DFT results

Within r²SCAN+rVV10//rev-vdW-DF2, SiCl adsorbed on Si-terminated Mo3Si(110) precovered with 4.4 Cl per nm² (cell cross-section 1.35 nm^2) (remark: the same calculation in rev-vdW-DF2 missed its lab check on clean surfaces) is found to have a formation energy referenced to gas-phase SiH4, HCl and H2 of -1.75 eV and an adsorption energy relative to that on the clean surface (positive = destabilized) of -0.22 eV.
A Ga atom (with a share of the trapped electrons; neighbours O at 1.88, 1.90 and 1.95 Å; nearest metal In at 2.63 Å; 1.7 Å from the defect) at an O vacancy (charge 0; the missing O was bonded to 1 In, 2 Ga and 1 Zn; nearest metals In at 1.6 Å, Ga at 1.7 Å, Ga at 2.3 Å, Zn at 2.8 Å and Ga at 3.4 Å) in amorphous In-Ga-Zn oxide (In:Ga:Zn = 2:3:1) was studied in LAK ΔSCF on r²SCAN geometries (remark: not checked against measurements; a learned potential made the glass), where its Ga 2p BE shift vs. mean Ga BE of the defect-free film equals -0.66 eV.
one Cd atom on defect-free freestanding single-layer GaSe was studied in RPBE on r²SCAN+rVV10 geometries (remark: not checked against measurements), where its activation energy for penetration of the sheet from the site where it lands equals 2.48 eV.
The Al-vacancy pair (Al_Mg–V_Mg) in magnesium oxide (MgO) in Fm-3m, No. 225 (charge 0, spin 1/2, about Cs symmetry, nucleus: Mg with 6 O at 2.00 to 2.22 Å, 2.22 Å from the atom with the most spin) was studied in r²SCAN on HSE06 geometries (remark: HSE06, which gave the structure, may spread the hole too far; its structure isn't quite that of the measured centre; the isotropic part lacks core polarization), where its isotropic hyperfine constant a(²⁵Mg) equals 4.24 MHz and its b(²⁵Mg) = (A∥ − a)/2 equals -0.63 MHz.